Within r²SCAN, a (100) slab of tetragonal ZnAl2S4 (space group #82) is found to have an IP of 6.58 eV.
Within r²SCAN+rVV10, monoclinic AlNbMoO7 (space group #14) is found to have a ΔHf of -2.67 eV per atom.
Within r²SCAN, hexagonal TiNbMn4 (space group #186) is found to have a maximum on-site magnetic moment of 2.94 Bohr magnetons, a magnetization of 0.00 T and an absolute DOS spin polarization at EF of 0.00 %.
trigonal ZrTi2Nb (space group #164) was studied in r²SCAN, where its cell volume per atom equals 19.2 Å^3/atom.
rhombohedral LaFe4Si2 (space group #166) was studied in r²SCAN, where its calculated density equals 6.29 g/cm3, its energy above the convex hull of competing phases equals -21 meV per atom, its cohesive energy equals 4.97 eV per atom and its DOS at the Fermi level equals 0.36 per eV per atom.
LiNbO3-type FeScO3 was studied in r²SCAN, where its ΔHf equals -2.74 eV per atom.
Se vacancy in chalcopyrite CuAlSe2 (space group I-42d) was studied in r²SCAN, against HSE06's band edges, where its donor level below the CBM equals 1.83 eV, its acceptor energy level EA measured from the top of the valence band equals 1.60 eV and its trap depth of the deepest defect level, relative to the nearest band edge equals 0.68 eV.
Within r²SCAN, tetragonal KHf10Ta20Te10 (space group #87) is found to have a shear modulus μ of 23 GPa and a Young's modulus E of 55 GPa.
Experiment gives ScAs (Fm-3m) a formation enthalpy of -272.7 kJ/mol (NaCl type, 298 K). rock-salt ScAs (space group Fm-3m) was studied in r²SCAN+rVV10, where its ΔHf equals -1.61 eV per atom.
trigonal LiTi2VS4 (space group #164) was studied in r²SCAN, where its ΔHf equals -1.52 eV per atom.
trigonal Sn3Bi2 (space group #164) was studied in r²SCAN+rVV10, where its calculated density equals 7.33 g/cm3, its energy above the convex hull of competing phases equals 5 meV per atom, its cohesive energy equals 3.09 eV per atom and its DOS at the Fermi level equals 0.05 per eV per atom.
monoclinic BaWF8 (space group #14) was studied in r²SCAN, where its cell volume per atom equals 14.7 Å^3/atom.
Within a test of r²SCAN+U's magnetic order (no splitting calculated), MnMo2O4 (space group Fd-3m) (remark: not an altermagnet) is found to have a HSE06 mean altermagnetic band splitting of 0.000 eV.
Within r²SCAN+U, orthorhombic Mg2CdFeSb8O24 (space group #47) is found to have a bulk modulus of 189 GPa.
Within r²SCAN, GaZr3N5 (space group Cm) is found to have a calculated band gap of 0.00 eV.
Within derived from diffusion Monte Carlo on cohesion (with LDA's fixed nodes) and from the RPA on formation and cohesion (on r²SCAN's orbitals), 3C-SiC (space group #216) is found to have a cohesive-energy deficit in the random-phase approximation (RPA) of 0.34 eV per atom.